Calculated properties

compound	system	method	remark	result
amorphous-phase InGaZnO4	Ga atom (bonded to 4 O; 3.60 Å from the defect) at an O vacancy (charge +2; the missing O was bonded to 1 Ga and 2 Zn; nearest metals Zn at 2.3 Å, Zn at 3.0 Å, Ga at 3.4 Å, Zn at 3.5 Å and Ga at 3.6 Å)	HSE06 on r²SCAN geometries	such values missed their lab check; a learned potential made the glass; includes a lasting rearrangement of the glass	quadrupole coupling C_Q of ⁷¹Ga 13.8 MHz
amorphous SiO2 film surface with an areal OH density of 4.1/nm²	tetrakis(dimethylamido)hafnium adsorbed on a full inhibitor layer of pivalic acid (bound by tBuCOOH + OH* → C5H9O2* + H2O; 2.8 per nm²), 1.45 nm² cell, gas at 10 Pa	transition-state theory on r²SCAN+rVV10	not checked against measurements; one patch of a glass that a learned potential made; the slab has a lower form; with estimated vibrations	log10 of the equilibrium fractional coverage by the intact molecule, ignoring reactions (250 °C) -9.1